Formula & Symmetry & Case & Functional & Remark & Result \\
\hline
monoclinic ZrO2 & P21/c & interstitial C, net spin 1 μB at charge -1 and 0 μB at charge -2, in a metastable form at charge -2 & HISS & one charge is never the lowest (negative U); such values missed their lab check & relaxation energy in charge state -1, from the equilibrium geometry of charge state -2 1.26 eV; electron–phonon coupling strength (Huang–Rhys factor) in charge state -1, from the geometry of charge state -2 27; effective harmonic phonon energy of the q = -1 potential energy curve in the -1/-2 configuration coordinate diagram 41 meV; relaxation energy in charge state -2, from the equilibrium geometry of charge state -1 1.27 eV; electron–phonon coupling strength (Huang–Rhys factor) in charge state -2, from the geometry of charge state -1 26; effective harmonic phonon energy of the q = -2 potential energy curve in the -1/-2 configuration coordinate diagram 45 meV \\
α-aluminum oxide & R-3c & La–La complex (La_Al–La_Al), charge -1, spin 1/2, about C1 symmetry, nucleus: La with 10 O at 2.18 to 3.04 Å, part of the defect and with the most spin & r²SCAN on HSE06 geometries & hardly checked against measurements for such a metal; the orbital term is left out, and may be large; the isotropic part lacks core polarization & ¹³⁹La Fermi contact hyperfine coupling 229 MHz; axial component T of the ¹³⁹La A-tensor (A∥ = a_iso + 2T) 7.83 MHz \\
gaseous SiF2(NEtMe) & - & name: (ethylmethylamido)difluorosilicon & binary-encounter-Bethe (BEB) theory on G0W0 levels//ωB97X-D3(BJ) & not checked against measurements & energy of the electron-impact ionisation cross-section maximum 84 eV \\
first transition state (TS1) in the aqueous reaction of F⁻ with Ga(OH)2(H2O)-NHGa(OH)2(H2O) (GaN model cluster, Ga-N scission) & - & 3 further explicit waters, etchant at 1 mol/L, a path on which the metal first binds the new group; at this point: Ga-F forms & B3LYP-D4/C-PCM & - & imaginary-mode frequency νi (magnitude) 100 cm-1 \\
polar orthorhombic (Pca21) HfO2 with uncompensated vacancies on 3.12% of the O sites & - & (111) film at +2% biaxial strain, Hf32O62 cell, uniform polarization reversal with the polar and spacer layers swapping roles & DFT-LDA & not checked against measurements & energy offset of the reversed-polarization state from the starting state, without dopant migration 14.3 meV per formula unit; spontaneous polarisation along c, taken as half the switched charge 53.0 μC/cm² \\
germanium & - & Ga–H complex (Ga_Ge–H_i), at the measured lattice, charge 0, Cs but nearly C3v symmetry & RPBE & - & bond length r(H–Ge) at the defect centre (64-site cell, one-point Brillouin-zone sampling) 1.603 Å \\
zincblende Ge0.5Si0.5 & F-43m & Rh incorporated on the Si sublattice (Rh_Si), ordered model, neutral, 1 unpaired electron & PBEsol (partly with r²SCAN force constants) + T-matrix & not checked against measurements; leaves out scattering by the defect's spin or reorientation; rough, as its electronic state depends on the k-points; the real, disordered material conducts heat much less well & lowest-lying phonon scattering resonance frequency, phase-shift derived, sharp or broad 1.4 THz \\
aluminum nitride & - & Tc incorporated on the Al sublattice (Tc_Al), net spin 2 μB at charge +2 and 1 μB at charge +1 & HSE06 hybrid DFT & such barriers missed their lab check, and real ones can be far lower & Eb,p (classical, CC diagram, q = +1 before capture) 0.54 eV; Eb (Marcus), hole capture, q = +1 0.48 eV \\
substitutional Mn on Si sites at the CoSi(001)/TiN(111) interface (B20 CoSi, Ti-terminated TiN) & - & one solute atom per 1.15 nm², matched at 6:15 surface cells, rotated by 0°, TiN strained by 1.5% and -2.4% & RPBE & not checked against measurements; an idealized interface, with no sites tried inside the TiN; the interface was relaxed in a higher electronic state & segregation energy at the most stable site, relative to a substitutional site in bulk CoSi (negative = favorable segregation) -0.54 eV \\
gaseous YbC10H12N in the saturated vapor over solid Yb2(C5H5)4(NH2)2 & - & molecular crystal, space group I222 & r²SCAN+rVV10//rev-vdW-DF2 & the same calculation in rev-vdW-DF2 missed its lab check on differences between like compounds; melting and decomposition are ignored & vapor mole fraction yi at P_sat = 1 Torr 5e-06 \\
bare GaN(10-10) & - & C atom (in C2H5; bonded to 3 H and C; 2.4 Å above the adsorbate-free surface's top heavy atom) of reacted AlEt3 (split into C2H5Al (on Ga and N) and 2 × C2H5 (on Ga)), coverage 1.01 per nm² & HSE06 ΔSCF on r²SCAN+rVV10 geometries & its lab check passed, but had no case like this; other products may be lower & C 1s binding energy (referenced to the vacuum level of the adsorbate-free surface, calibrated to one measured line) 289.45 eV \\
single Ti adatom on monolayer h-BN under 3% of biaxial tension & - & - & DFT (PBEsol) & the same calculation in r2SCAN+rVV10 missed its lab check on metal adatoms; a closer site of lower spin may have been missed & E_ads (vs. isolated atom, negative = bound) -1.308 eV \\
rutile stannic oxide & P4_2/mnm & Cr incorporated on the Sn sublattice (Cr_Sn), charge +1, spin 1/2, about D2h symmetry, nucleus: Cr with 6 O at 1.89 to 1.90 Å, part of the defect and with the most spin & HSE06 hybrid DFT & not checked against measurements; the ground state is unsure & nuclear quadrupole coupling e²qQ/h of ⁵³Cr -33.3 MHz; ηQ 0.21 \\
substitutional carbon (C_O) with additional hydrogen near the a-Al2O3/a-InGa3Zn2O8 heterointerface & - & 1.0 Å into the amorphous InGa3Zn2O8 from interface 1 & HISS & one site in one model; a metastable level in HSE06; the glass itself may hold the carrier; the passivant doesn't stay bonded at the defect; includes a wider rearrangement of the stack; an unsure charge correction; its depth differs with its charge; the same calculation in HSE06 missed its lab check & Et − Ev (+3/+2), a-InGa3Zn2O8 3.30 eV \\
monoclinic HfO2 & P21/c & Ti on Hf's site next to interstitial Li, charge 0, spin 1/2, about C1 symmetry & r²SCAN on HSE06 geometries & - & total hafnium spin population 0.03 electrons; total lithium spin population 0.04 electrons; total oxygen spin population 0.08 electrons; total titanium spin population 0.86 electrons \\
rutile germania & - & Cr incorporated on the Ge sublattice (Cr_Ge), charge -1, spin 3/2, about D2h symmetry, nucleus: Ge with 6 O at 1.86 to 1.94 Å, 3.41 Å from the atom with the most spin, mean of 4 alike & PBEsol on HSE06 geometries & the isotropic part lacks core polarization & isotropic component of the germanium-73 hyperfine tensor -2.70 MHz; ⁷³Ge axial hyperfine parameter b (defined by A∥ = a + 2b) -0.10 MHz \\
cadmium telluride & - & vacancy–vacancy complex (V_Te–V_Te), charge 0, atom: Cd with 1 Cd at 2.75 Å and 2 Te at 2.99 Å, part of the defect & HSE06 ΔSCF on r²SCAN geometries & such values missed their lab check, which had only other elements & ΔBE(Cd 3d) vs. defect-free bulk -0.11 eV \\
amorphous In-Ga-Zn oxide (In:Ga:Zn = 2:3:1) & - & O atom (bonded to 1 In and 3 Ga; 3.99 Å from the defect) at an O vacancy (charge +2; the missing O was bonded to 2 In and 2 Ga; nearest metals Ga at 2.2 Å, In at 2.4 Å, In at 2.5 Å, Ga at 3.0 Å and Ga at 3.3 Å) & LAK on r²SCAN geometries & such values missed their lab check; a learned potential made the glass & ¹⁷O quadrupole coupling constant (C_Q) 2.82 MHz \\
reaction Ir(hfac)(CO)2(g) + 15/4 O2(g) → Ir(s) + 5/2 CF2O(g) + 9/2 CO2(g) + HF(g) & - & hfac: hexafluoroacetylacetonate & CCSD(T) with measured sublimation enthalpies & - & reaction enthalpy ΔH at T = 298 K -17.04 eV \\
aqueous species Pd(HSO4)(H2O)3⁺ & - & square planar, singlet, ligand bound by 1 sulfuryl O, protonated at sulfuryl O; ligand, in any protonation state: sulfate & ωB97M-V/SMD//B3LYP-D4 with 12 explicit outer waters & a species often fell apart among outer waters & total IAO charge of the explicit outer hydration shell 0.54 e \\
calcium disilicide & R-3m & randomly distributed substitutional Si on Ca sites, 6.1 per 100 lattice sites, or 18% of the Ca sites & DFT (PBEsol) & many defects may have changed form on relaxing; not fully relaxed & typical Ca–Ca nearest-neighbor distance 3.77 Å; typical shortest Ca–Si distance for each Ca atom 2.92 Å; typical Si–Si nearest-neighbor distance 2.38 Å \\
clean anatase TiO2 (101) surface & - & reaction SiH3(NiPr2) → SiH3* + NiPr2* (dissociative adsorption), 1.16 nm² cell & r²SCAN+rVV10 & - & energy of the slab's highest occupied state with respect to vacuum prior to reaction -7.86 eV; slab LUMO energy relative to vacuum before the reaction step -4.97 eV; outward dipole moment of the cell at the transition state relative to the unreacted surface 0.17 e Å \\
ordered Ge0.25Si0.75 & P-4m2 & Li incorporated on the Ge sublattice (Li_Ge), an ordered alloy & DD-RSH-CAM & a charge may not be stable; this method missed its lab check & double acceptor level (−2/−1) below Ec 0.12 eV \\
C at the Ga site near the Si3N4-on-GaN polar-face interfaces & - & 0.5 Å into the GaN from interface 1, the Ga face, (0001), of GaN against Si3N4 & r2SCAN meta-GGA & one site in one model; shallow levels aren't counted; includes a wider rearrangement of the stack & stable defect charge at EF − EV = 0, with EV that of GaN 1 e; stable charge q at the GaN conduction-band edge Fermi level position -1 e \\